{"compound": "As1 Ga1 In1 P1", "space_group": "No. 25", "method": "LDA", "remark": "without LO-TO splitting", "top optical phonon [cm-1]": 329}
{"compound": "C6 Si5 Sn1", "space_group": "No. 156", "method": "PET-OMAD-S+D3(BJ) (machine-learned potential)", "energy of formation [eV/atom]": -0.05}
{"compound": "tetragonal SiS2", "space_group": "I-42d", "method": "HSE06", "computed band gap [eV]": 3.73}
{"compound": "Mn₃IrAl₃Sn intermetallic", "space_group": "No. 187", "system": "-0.8% (0001) biaxial strain", "method": "PBE", "density of states within about 0.2 eV of the Fermi level [states/eV per atom]": 0.674, "spin polarisation near the Fermi level [%]": -23.20, "largest spin moment on one atom [μB]": 1.902, "energy relative to the unstrained cell [meV/atom]": 1.895, "mean in-plane stress, positive in tension [GPa]": -2.682}
{"compound": "Ho₈Nd₄Co₅Bi intermetallic", "space_group": "No. 71", "method": "PBE", "energy of formation [eV/atom]": -0.24}
{"compound": "MoPt intermetallic", "space_group": "No. 123", "method": "PBEsol", "remark": "without LO-TO splitting", "top optical phonon [cm-1]": 191}
{"compound": "As1 I3", "space_group": "No. 173", "system": "same cell size and shape as PI₃", "method": "PET-OMat-S+D3(BJ) (machine-learned potential)", "lowest optical phonon at the zone centre (negative if imaginary) [cm⁻¹]": 34.17}
{"compound": "CdHgS2", "space_group": "P-4m2", "method": "r2SCAN+D3(BJ)", "elastic constant C33 [GPa]": 72.02, "elastic constant C44 [GPa]": 22.65, "Poisson's ratio (Hill average)": 0.388, "longitudinal speed of sound in a polycrystal [km/s]": 3.655, "transverse speed of sound in a polycrystal [km/s]": 1.565, "elastic Debye temperature [K]": 179.0}
{"compound": "CoNiO₂ (cobalt nickel oxide)", "space_group": "No. 166", "system": "+2.4% (112̄0) biaxial strain", "method": "PBEsol", "computed band gap [eV]": 0.00}
{"compound": "Cd4 S3 Se1", "space_group": "No. 160", "system": "+2% (0001) biaxial strain", "method": "PET-OMat-S+D3(BJ) (machine-learned potential)", "volume [Å³/atom]": 26.6}
{"compound": "Mg₃CdZn₄O₈ (magnesium cadmium zinc oxide)", "space_group": "No. 6", "system": "uniaxial strain ε = +2% along [001]", "method": "PBEsol+D3(BJ)", "mean electron mass [m_e]": 0.20}
{"compound": "Y₂In₃AlN₆ (yttrium indium aluminum nitride)", "space_group": "No. 38", "method": "PBEsol", "remark": "doubtful", "hole mass (harmonic mean over directions) [m_e]": 0.642}